Calculated properties

At the r2SCAN+rVV10 level, the (01-12) facet of TlGa3(BO3)4 (space group R-3c, no. 167) (remark: from the mean of two faces 0.3 eV apart) shows a VBM depth below vacuum (semi-local functional) of 8.01 eV and a χ (semilocal DFT) of 4.66 eV.
According to r2SCAN+rVV10, the (102) facet of ZrTiFeNiSb2 (space group I2_12_12_1, no. 24) (against: water) has a VBM depth below vacuum (semi-local functional) of 4.32 eV and a χ (semilocal DFT) of 3.64 eV.
At the r2SCAN+rVV10 level, the (001) facet of Ti2O3(HF)(OH)F·2H2O (space group P-1, no. 2) shows a VBM depth below vacuum (semi-local functional) of 8.49 eV and a χ (semilocal DFT) of 5.33 eV.
According to r2SCAN+rVV10, the (0001) facet of TlNdSe2 (space group R-3m, no. 166) (remark: 4f levels left out) has a VBM depth below vacuum (semi-local functional) of 3.90 eV and a χ (semilocal DFT) of 2.74 eV.
According to r2SCAN+rVV10, the (001) facet of InVO2F4 (space group P2_1/m, no. 11) (remark: the crystal distorts in a learned potential) has a VBM depth below vacuum (semi-local functional) of 9.80 eV and a χ (semilocal DFT) of 6.14 eV.
According to r2SCAN+rVV10, the (001) surface of NiHfF7 (space group P21) has a VBM depth below vacuum (semi-local functional) of 10.22 eV and a χ (semilocal DFT) of 9.48 eV.
According to r2SCAN+rVV10, the (010) facet of Nb2Mo3O14 (space group Imm2, no. 44) (remark: the crystal distorts in a learned potential) has a VBM depth below vacuum (semi-local functional) of 8.69 eV and a χ (semilocal DFT) of 7.11 eV.
According to r2SCAN+rVV10, the (0001) facet of K4ZnAs2 (space group R-3m, no. 166) has a VBM depth below vacuum (semi-local functional) of 2.60 eV and a χ (semilocal DFT) of 1.42 eV.
According to r2SCAN+U+rVV10, the (110) facet of TiWSiO4(PO4)2 (space group P-1, no. 2) (remark: a learned potential puts a cut that couldn't be used 0.15 J/m² lower) has a VBM depth below vacuum (semi-local functional) of 9.12 eV and a χ (semilocal DFT) of 6.01 eV.
At the r2SCAN+rVV10 level, the (011) surface of Zn2AsI (space group Pna21) (against: water) shows a VBM depth below vacuum (semi-local functional) of 5.46 eV and a χ (semilocal DFT) of 3.60 eV.
According to r2SCAN+rVV10, the (111) surface of RaZn3O4 (space group P2/c) has a VBM depth below vacuum (semi-local functional) of 4.74 eV and a χ (semilocal DFT) of 2.88 eV.
At the r2SCAN+rVV10 level, the (021) facet of TlCd2InO2(OH)4F2 (space group P1, no. 1) shows a VBM depth below vacuum (semi-local functional) of 6.84 eV and a χ (semilocal DFT) of 5.11 eV.
At the r2SCAN+rVV10 level, the (110) facet of LiMg2AlTe4 (space group I-42m, no. 121) (against: water) (remark: about 0.4 eV less on a face of like energy) shows a VBM depth below vacuum (semi-local functional) of 6.06 eV and a χ (semilocal DFT) of 3.13 eV.
According to r2SCAN, the (-111) facet of Bi6MgO4(PO4)4 (space group P-1, no. 2) (against: InP) (remark: the crystal distorts in a learned potential) has a VBM depth below vacuum (semi-local functional) of 6.55 eV and a χ (semilocal DFT) of 2.54 eV.
According to r2SCAN+rVV10, the (010) facet of InNHBr (space group Pmn2_1, no. 31) (against: water) has a VBM depth below vacuum (semi-local functional) of 6.77 eV and a χ (semilocal DFT) of 4.78 eV.
At the r2SCAN+rVV10 level, the (01-11) facet of Cs3K(TeO3)2 (space group P-3, no. 147) (against: Si) (remark: about 0.6 eV more on a face of like energy) shows a VBM depth below vacuum (semi-local functional) of 4.33 eV and a χ (semilocal DFT) of 0.48 eV.
According to r2SCAN+rVV10, the (20-1) facet of V2O5·3H2O (space group C2, no. 5) (atoms: as cut) has a VBM depth below vacuum (semi-local functional) of 7.22 eV and a χ (semilocal DFT) of 6.96 eV.
At the r2SCAN+rVV10 level, the (010) facet of tsumgallite (gallium oxide hydroxide) (against: InP) shows a VBM depth below vacuum (semi-local functional) of 7.91 eV and a χ (semilocal DFT) of 3.85 eV.
At the r2SCAN+rVV10 level, the (110) facet of PbSn3O8 (space group C2/c, no. 15) shows a VBM depth below vacuum (semi-local functional) of 7.67 eV and a χ (semilocal DFT) of 6.47 eV.
According to r2SCAN+rVV10, the (0001) facet of CsYAl2Sb2Te2 (space group P-3m1, no. 164) has a VBM depth below vacuum (semi-local functional) of 1.33 eV and a χ (semilocal DFT) of 0.41 eV.
At the r2SCAN level, the (010) facet of M-type gadolinium orthotantalate (against: SiC) shows a VBM depth below vacuum (semi-local functional) of 7.71 eV and a χ (semilocal DFT) of 3.14 eV.
At the r2SCAN+rVV10 level, the (100) facet of La2SiO4Se (space group Pbcm, no. 57) shows a VBM depth below vacuum (semi-local functional) of 5.77 eV and a χ (semilocal DFT) of 2.83 eV.
At the r2SCAN+rVV10 level, the (100) facet of LiGeSeS (space group P-1, no. 2) (against: water) shows a VBM depth below vacuum (semi-local functional) of 5.27 eV and a χ (semilocal DFT) of 3.41 eV.
At the r2SCAN+rVV10 level, the (001) facet of BiIn3S6 (space group C2/m, no. 12) shows a VBM depth below vacuum (semi-local functional) of 6.54 eV and a χ (semilocal DFT) of 5.14 eV.
According to r2SCAN+rVV10, the (001) surface of KAl4O2N3 (space group P-4m2) has a VBM depth below vacuum (semi-local functional) of 0.97 eV and a χ (semilocal DFT) of -3.45 eV.
At the r2SCAN+rVV10 level, the (001) facet of SrBi4ZnO12 (space group P2_1/m, no. 11) (atoms: as cut) shows a VBM depth below vacuum (semi-local functional) of 7.39 eV and a χ (semilocal DFT) of 6.10 eV.
According to r2SCAN+rVV10, the (001) facet of AuGaF8 (space group P-1, no. 2) has a VBM depth below vacuum (semi-local functional) of 10.11 eV and a χ (semilocal DFT) of 8.20 eV.
At the r2SCAN+rVV10 level, the (001) surface of NaCa3MnMo3O16 (space group P-4) (remark: from the mean of two faces 0.4 eV apart) shows a VBM depth below vacuum (semi-local functional) of 7.55 eV and a χ (semilocal DFT) of 6.26 eV.
At the r2SCAN+rVV10 level, the (010) facet of WMoO6 (space group P2_1/c, no. 14) shows a VBM depth below vacuum (semi-local functional) of 8.86 eV and a χ (semilocal DFT) of 7.05 eV.
At the r2SCAN+rVV10 level, the (001) facet of tetragonal bismuthyl chloride (space group P4/nmm, no. 129) shows a VBM depth below vacuum (semi-local functional) of 7.78 eV and a χ (semilocal DFT) of 4.80 eV.
According to r2SCAN+rVV10, the (10-1) facet of SrCa(O2)2 (space group C2, no. 5) has a VBM depth below vacuum (semi-local functional) of 4.94 eV and a χ (semilocal DFT) of 1.39 eV.
At the r2SCAN+rVV10 level, the (010) facet of Ra2CdO3 (space group Imm2, no. 44) shows a VBM depth below vacuum (semi-local functional) of 1.70 eV and a χ (semilocal DFT) of 0.59 eV.